First-principles data

Q: What does scalar-relativistic r2SCAN give for the As–Nb pair (neutral atoms, isolated) (lowest-energy state found, μ > 0 for Nb(δ+) polarity)?
A: The dipole moment (0.7 Å apart) is 3.26 D, the dipole moment (0.8 Å apart) is 3.33 D, the dipole moment (0.9 Å apart) is 3.10 D, the dipole moment (1 Å apart) is 2.71 D, the dipole moment (1.1 Å apart) is 0.11 D and the dipole moment (1.2 Å apart) is 0.87 D.

Q: What does ωB97M-V without VV10//ωB97X-D3(BJ) give for gaseous InCl(NMe2)2 (name: chlorobis(dimethylamido)indium)?
A: The dipole moment is 2.86 D.

Q: What does rev-vdW-DF2 give for gaseous Nb(C5H15N2Si)2(NHtBu)(NtBu) (C5H15N2Si has SMILES CN(C)[N-][Si](C)(C)C) (from the crystal with space group P21/c, 4 formula units per primitive cell, an ordered model of a disordered crystal)?
A: The dipole moment is 3.59 D and the mean Nb-N bond length is 2.104 Å.

Q: What does scalar-relativistic r2SCAN give for the Cr–Ga pair (neutral atoms, isolated) (lowest-energy state found, μ > 0 for Ga(δ+) polarity)?
A: The dipole moment (1.2 Å apart) is -2.51 D, the dipole moment (1.3 Å apart) is -3.62 D, the dipole moment (1.4 Å apart) is -3.80 D, the dipole moment (1.5 Å apart) is -3.79 D, the dipole moment (1.6 Å apart) is -0.72 D and the dipole moment (1.8 Å apart) is -1.19 D.

Task: estimate the scalar-relativistic r2SCAN result for the Xe–Re pair (neutral atoms, isolated) (lowest-energy state found, μ > 0 for Re(δ+) polarity).
Answer: dipole moment (1.5 Å apart) -0.13 D, dipole moment (1.6 Å apart) -0.15 D, dipole moment (1.8 Å apart) -0.50 D, dipole moment (2 Å apart) -0.61 D, dipole moment (2.2 Å apart) -3.70 D and dipole moment (2.4 Å apart) -3.49 D

Q: What does PBE0-D3(BJ) give for gaseous SnCpMe3?
A: The dipole moment is 1.78 D, the HOMO energy is -6.08 eV, the calculated HOMO-LUMO gap is 5.66 eV, the zero-point energy is 501.2 kJ/mol, the standard entropy at 298 K is 479 J/(mol K) and the harmonic wavenumber of the strongest infrared band is 780 cm-1.

Q: What does ωB97M-V without VV10//ωB97X-D3(BJ) give for gaseous Cu(OH)(Me-amd) (name: (N,N'-dimethylacetamidinato)(hydroxo)copper)?
A: The dipole moment is 4.52 D.

Q: What does PBE0-D3(BJ) give for gaseous FeCl2?
A: The dipole moment is 0.00 D, the HOMO energy is -8.35 eV, the calculated HOMO-LUMO gap is 4.69 eV, the zero-point energy is 6.1 kJ/mol, the standard entropy at 298 K is 290 J/(mol K) and the harmonic wavenumber of the strongest infrared band is 505 cm-1.

Q: What does PBE0-D3(BJ) give for gaseous Sc(acac)3 (acac: acetylacetonato)?
A: The dipole moment is 0.04 D, the HOMO energy is -6.43 eV, the calculated HOMO-LUMO gap is 5.08 eV, the zero-point energy is 887.8 kJ/mol, the standard entropy at 298 K is 724 J/(mol K) and the harmonic wavenumber of the strongest infrared band is 1652 cm-1.

Task: estimate the PBE0-D3(BJ) result for gaseous GaMe2(hmds) (hmds: bis(trimethylsilyl)amido).
Answer: dipole moment 0.67 D, HOMO energy -6.58 eV, calculated HOMO-LUMO gap 6.17 eV, zero-point energy 788.9 kJ/mol, standard entropy at 298 K 636 J/(mol K) and harmonic wavenumber of the strongest infrared band 987 cm-1

Q: What does scalar-relativistic r2SCAN give for the Se–Nb pair (neutral atoms, isolated) (lowest-energy state found, μ > 0 for Nb(δ+) polarity)?
A: The dipole moment (1.3 Å apart) is -1.01 D, the dipole moment (1.4 Å apart) is 0.00 D, the dipole moment (1.5 Å apart) is 0.81 D, the dipole moment (1.6 Å apart) is 1.48 D, the dipole moment (1.8 Å apart) is 2.55 D and the dipole moment (2 Å apart) is 3.49 D.

Task: estimate the scalar-relativistic r2SCAN result for the Br–Pd pair (neutral atoms, isolated) (lowest-energy state found, μ > 0 for Pd(δ+) polarity).
Answer: dipole moment (2.2 Å apart) 3.82 D

Task: estimate the ωB97M-V without VV10//ωB97X-D3(BJ) result for gaseous In(OAc)3 (name: tris(acetato)indium).
Answer: dipole moment 0.15 D

Q: What does scalar-relativistic r2SCAN give for the He–Co pair (neutral atoms, isolated) (lowest-energy state found, μ > 0 for Co(δ+) polarity)?
A: The dipole moment (2 Å apart) is -1.40 D, the dipole moment (2.2 Å apart) is -1.07 D, the dipole moment (2.4 Å apart) is -0.80 D, the dipole moment (2.6 Å apart) is -0.58 D and the dipole moment (2.8 Å apart) is -0.41 D.

Task: estimate the ωB97M-V without VV10//ωB97X-D3(BJ) result for gaseous Si3H8 (name: trisilane).
Answer: dipole moment 0.11 D

Task: estimate the scalar-relativistic r2SCAN result for the Mo–W pair (neutral atoms, isolated) (lowest-energy state found, μ > 0 for W(δ+) polarity).
Answer: dipole moment (0.35 Å apart) -0.32 D, dipole moment (0.4 Å apart) -3.05 D, dipole moment (0.45 Å apart) -0.20 D, dipole moment (0.5 Å apart) -0.91 D, dipole moment (0.6 Å apart) 0.18 D and dipole moment (0.7 Å apart) -4.98 D